DFT results

Compound & Symmetry & Functional & Energy of formation [eV/atom] \\
\hline
Au2 N3 Nb4 & R-3m, no. 166 & r²SCAN & -0.9 \\